Simulation summary

Task: estimate the DD-PBE0 on HSE06 geometries result for fluorine at the oxygen position complexed with fluorine at the oxygen position in hexagonal GeO2 (charge +1, spin 1/2, about C1 symmetry, nucleus: Ge with 3 O at 1.73 to 2.08 Å, part of the defect and with the most spin) (remark: this charge is never the stable one; the isotropic part lacks core polarization).
Answer: isotropic ⁷³Ge hyperfine coupling a -1020 MHz and axial ⁷³Ge hyperfine coupling b (A∥ = a + 2b) -18.0 MHz

Task: estimate the LAK on r2SCAN geometries result for an O atom (bonded to 1 In, 2 Ga and 1 Zn; to 2 Ga and 1 Zn without the defect; 2.39 Å from the defect) at an O vacancy with one H 2.6 Å away (charge -1; as H on metal; the missing O was bonded to 1 In and 2 Ga; the metals nearest to the vacant site are Ga at 1.4 Å, In at 1.9 Å, Ga at 2.1 Å, Zn at 3.1 Å and Ga at 3.4 Å) in amorphous In-Ga-Zn-O (In:Ga:Zn = 1:4:1) (remark: such values missed their lab check; a learned potential made the glass; metals trap two of the electrons, and in HSE06 such forms are almost never as stable as charge +1).
Answer: quadrupole coupling C_Q of ¹⁷O -3.85 MHz

Task: estimate the r2SCAN meta-GGA result for an O atom (bonded to 3 In; 2.72 Å from the defect) at an O vacancy holding one H (charge -1; as H on metal; the missing O was bonded to 4 In; nearest metals In at 1.9 Å, In at 2.1 Å, In at 2.4 Å, In at 2.9 Å and Ga at 3.5 Å) in amorphous In-Ga-Zn-O (In:Ga:Zn = 3:2:1) (remark: not checked against measurements; a learned potential made the glass; it may ionize in a larger cell; metals trap two of the electrons, and in HSE06 such forms are almost never as stable as charge +1; without the cell's charged background, about 0.2 eV higher per unit of positive charge; with the core hole its sign may differ).
Answer: initial-state O 1s binding-energy shift (relative to its element's mean in the defect-free film) -0.51 eV and initial-state O 1s binding-energy shift (relative to the same atom without the defect) -0.14 eV

Q: What does r2SCAN+rVV10//rev-vdW-DF2 give for RuH2(PF3)4 adsorbed on Ru(0001) precovered with 1.9 PF3 per nm² (1.59 nm² cell) (remark: the same calculation in rev-vdW-DF2 missed its lab check on clean surfaces; an adsorbed state may be short-lived; it may split as it lands)?
A: The adsorption energy (negative if bound) is -1.32 eV.

Q: What does r2SCAN meta-GGA give for iron at the yttrium position in C-type Y2O3 (on the Y site with 6 O neighbours at a mean 2.28 Å, net spin 3 μB at charge +2 and 4 μB at charge +1) (remark: this method missed its lab check)?
A: The transition level above valence band (+2/+1) is 0.50 eV and the transition level below conduction band (+2/+1) is 4.17 eV.

Q: What does PBEsol ΔSCF on r2SCAN+rVV10 geometries give for an O atom (in C5H5F3O2; bonded to C, and to Si of the surface; accepting an H bond from O) of reacted trifluoroacetylacetone (enol) (turned into C6H8F3O2 (with CH3 from the slab, on Si)) on silylated SiO2 (α-cristobalite, (101) face) with 2.4 –OSi(CH₃)₃ and 2.4 residual OH per nm² (coverage 0.61 per nm²) (remark: not checked against measurements; one of several forms of this termination; other products may be lower)?
A: The core-level O 1s binding-energy shift (relative to O bonded to C in gaseous Htfac) is -1.04 eV.

Task: estimate the r2SCAN+rVV10 on r2SCAN geometries result for a single interstitial Zn atom in a-Si2N2O (charge 0, mean over cells) (remark: not checked against measurements; a learned potential made the glass; the guest binds to a flaw of the glass in some cells; the glass settles at the lowest site, which raises the barrier).
Answer: barrier to migrate 10 Å from its lowest site 2.95 eV

Task: estimate the HSE06 hybrid DFT result for interstitial oxygen near the interface between amorphous Al2O3 and the underlying amorphous SiO2 (0.5 Å into the amorphous Al2O3 from interface 2, bonded to 1 O + 1 Si at charge +1, bonded to 1 Al + 1 Si at charge -2) (remark: one site in one model; the defect moves or rebonds away from this site; this method missed its lab check).
Answer: effective correlation energy U (charge -1) 0.27 eV

Q: What does harmonic transition-state theory on RPBE//rev-vdW-DF2 give for SiH4* → SiH3* + H* on the Si-terminated NiSi2(111) surface with 7.8 CO/nm² preadsorbed (1.15 nm² cell) (remark: the layer has a lower arrangement that the search missed; counts from the reactant's rearranged layer; the top may be too high, as its layer is in a higher form than the reactant's; the layer is metastable; only an estimate, as no saddle converged)?
A: The log10 of the reaction probability per collision from the gas (300 °C, if the layer doesn't block it) is -13.1.

Q: What does r2SCAN+rVV10 give for the band of the Ge-H stretch of GeH bonded to Ge and two Si (one mode per cell) at the reacting site before the step O-H* + Hf(NMe2)4 → O-Hf(NMe2)3* + HNMe2 on Si0.5Ge0.5(100), with OH on each dimer's Si and H on its Ge, on alternate sides of the row (1.2 nm² cell) (remark: not checked against measurements; one random arrangement of the alloy)?
A: The infrared intensity (per cell, field normal to the surface) is 35 km/mol.

Task: estimate the r2SCAN meta-GGA result for O transport along the symmetric Σ13 (431)[-111] tilt grain boundary in bcc W (remark: this method missed its lab check).
Answer: migration barrier of the interstitial O (along [-111]) 0.89 eV and migration barrier of the interstitial O (along [2-57]) 1.68 eV

Q: What does r2SCAN+rVV10 give for a surface Mo atom (bonded to 10 Mo, and to N of the adsorbate; 0.2 Å above the adsorbate-free surface's top heavy atom) beside intact adsorbed Mo(NMe2)4 on pristine molybdenum (110) substrate (coverage 0.89 per nm²) (remark: partly dissociated, with a bond stretched by over 18%)?
A: The shortest bond length Mo-Mo is 2.68 Å, the longest bond length Mo-Mo is 3.21 Å and the bond length Mo-N (to the adsorbate) is 2.17 Å.